{"formula": "BaCdOS (11-20)", "sg": "P6_3mc", "case": "t_film = 4.2 Å", "xc": "SevenNet-0 (machine-learned potential)", "surface formation energy [J/m²]": 0.39}
{"formula": "LiSr3Ru2O9", "sg": "P-3", "case": "neutral Ru vacancy, 45-atom simulation cell", "xc": "r2SCAN+SOC", "N(E) within ~0.4 eV of E_F [states/eV per atom]": 0.519}
{"formula": "Zr5Te6", "sg": "P-3m1", "case": "Br at the Te position (site 3 of 3), 1 in every 18 substituted", "xc": "OFR2", "N(E) within ~0.4 eV of E_F [states/eV per atom]": 0.603}
{"formula": "Co2Cu2Al3", "sg": "Cm", "case": "neutral Al-on-Co antisite (13-fold site), 35-atom cell, from the pure elements", "xc": "DFT (PBEsol)", "E_f [eV]": 0.69}
{"formula": "Zn7S4Se3", "sg": "Cm", "case": "Cd at the Zn position (site 4 of 7), 1 in every 14 substituted", "xc": "DFT (r2SCAN)", "substitutional energy [eV]": 0.46}
{"formula": "Ga2SeS", "case": "neutral S-on-Ga antisite (next to 1 Ga, 2 S and 1 Se) in a sheet, 32-atom cell, from the pure elements", "xc": "r2SCAN+D3(BJ)-ATM", "remark": "doubtful: it includes the strain energy of another functional's geometry", "E_f [eV]": 2.88}
{"formula": "Mn2Au10AlIn", "sg": "I4/mmm", "xc": "DFT (PBEsol)", "ΔE_f [eV atom⁻¹]": -0.06}
{"formula": "In4Ga4As3Sb5", "sg": "Cm", "case": "Se at the Sb position (site 1 of 4), doped with 10% selenium", "xc": "DFT (r2SCAN)", "calculated highest occupied to lowest unoccupied eigenvalue gap [eV]": 0.000}
{"formula": "Cd2MnHgTe4", "sg": "Pmm2", "case": "Fe at the Mn position, 1 in every 4 substituted", "xc": "DFT (PBEsol)", "substitutional energy [eV]": 0.76}
{"formula": "Pt9AuCu2", "sg": "P4/mmm", "case": "neutral Pt vacancy (site 1 of 4), 48-atom supercell, referenced to the pure elements", "xc": "DFT (PBEsol)", "E_f [eV]": 0.83}
{"formula": "enargite-type Cu3PSe4", "case": "C at the Se position (site 2 of 3), 1 in every 16 substituted", "xc": "DFT (r2SCAN)", "substitutional energy [eV]": 2.58}
{"formula": "CsNa2Bi", "sg": "P-3m1", "case": "(10-11) surface, 8.9 Å film", "xc": "sX-LDA", "calculated minimum direct band gap [eV]": 0.232}
{"formula": "YCu4As2", "sg": "P42/mnm", "xc": "PET-OMAD-S (machine-learned potential)", "single-crystal elastic constant C44 [GPa]": 33.71, "ν_H": 0.330, "speed of sound (longitudinal, polycrystalline) [km s⁻¹]": 4.650, "polycrystalline transverse sound velocity [km s⁻¹]": 2.341, "elastic Debye temperature θ_D [K]": 317.2}
{"formula": "BeCdZnTe3 (11-20)", "sg": "P3m1", "case": "t_film = 6.4 Å", "xc": "hybrid DFT (HSE06)", "calculated minimum direct band gap [eV]": 2.626}
{"formula": "Ti2InN MAX phase (10-10)", "case": "t_film = 5.3 Å", "xc": "DFT (PBEsol)", "N(E) within ~0.2 eV of E_F [states/eV per atom]": 0.889}
{"formula": "CaAu2GaGe (100)", "sg": "P4/nmm", "case": "t_film = 8.6 Å", "xc": "WC", "WF [eV]": 3.89}
{"formula": "Zn3GaAl12", "sg": "P4/mmm", "case": "neutral Ga on the Al site (site 5 of 5), 32-atom supercell, referenced to the pure elements", "xc": "DFT (r2SCAN)", "E_f [eV]": 0.18}
{"formula": "Cd5SSe3Te", "sg": "R3m", "xc": "DFT (PBEsol)", "lowest zone-center optical phonon frequency (negative if imaginary) [cm^-1]": 21.80}
{"formula": "NaLi2CrO4 (100)", "sg": "I-42m", "case": "t_film = 12.5 Å", "xc": "hybrid DFT (HSE06)", "calculated VBM–CBM gap [eV]": 1.87}
{"formula": "SnGe4C2Si", "sg": "I-4", "xc": "vdW-DF3-opt1", "remark": "doubtful: it includes the strain energy of another functional's geometry", "alloy formation enthalpy from the I-4 parent compounds SnGe6Si and SnC6Si [meV/atom]": 199.7}
{"formula": "Sb3AsSe6", "sg": "P21/m", "case": "Sn substituting for As, 1 in 4", "xc": "rVV10", "calculated largest energy gap near the Fermi level [eV]": 0.336, "calculated highest occupied to lowest unoccupied eigenvalue gap [eV]": 0.000}
{"formula": "PdNiSn2", "sg": "P-3m1", "xc": "vdW-DF3-opt1", "N(E) within ~0.2 eV of E_F [states/eV per atom]": 0.511, "average Fermi velocity [10⁵ m/s]": 7.252}
{"formula": "CoNi2Se4", "sg": "C2/m", "xc": "hybrid DFT (HSE06)", "N(E) within ~0.2 eV of E_F [states/eV per atom]": 0.420}
{"formula": "Ti2Ni3CuAl2", "sg": "P3m1", "case": "Co substituting for Ni (next to 3 Al, 1 Cu, 3 Ni and 4 Ti), 1 in 12", "xc": "r2SCAN+rVV10", "substitutional energy [eV]": 0.48}
{"formula": "MgTl2MnF6", "sg": "Fm-3m", "case": "Cl at the F position, 1 in every 18 substituted", "xc": "SOGGA", "remark": "doubtful: it includes the strain energy of another functional's geometry", "substitutional energy [eV]": 2.47}
{"formula": "SrLaPd2As2 (11-20)", "sg": "P-3m1", "case": "t_film = 6.5 Å", "xc": "DFT (PBEsol)", "N(E) within ~0.2 eV of E_F [states/eV per atom]": 0.905}
{"formula": "ZrCoHg", "sg": "P-62m", "xc": "hybrid DFT (HSE06)", "remark": "doubtful", "max. atomic spin moment m_s [μ_B]": 1.940}
{"formula": "Sc2VAsO8", "sg": "I-4m2", "xc": "hybrid DFT (HSE06)", "atomic volume [Å³/atom]": 11.7}
{"formula": "EuFe2Si2", "sg": "I4/mmm", "case": "Cr at the Fe position, 1 in every 10 substituted", "xc": "DFT (r2SCAN)", "remark": "doubtful", "substitutional energy [eV]": 0.69}
{"formula": "Ta4CN3", "sg": "P-6m2", "case": "As at the N position (site 1 of 2), 1 in every 12 substituted", "xc": "hybrid DFT (HSE06)", "remark": "doubtful: it includes the strain energy of another functional's geometry", "substitutional energy [eV]": 4.89}
{"formula": "Cs2LiFeCl6 (110)", "sg": "Fm-3m", "case": "t_film = 10.6 Å", "xc": "HSE12s", "remark": "not the ground state", "max. atomic spin moment m_s [μ_B]": 4.226}
{"formula": "MoPd6Al", "sg": "P4/mmm", "case": "Ta at the Mo position, 1 in every 4 substituted", "xc": "hybrid DFT (HSE06)", "remark": "doubtful: it includes the strain energy of another functional's geometry", "substitutional energy [eV]": -2.55}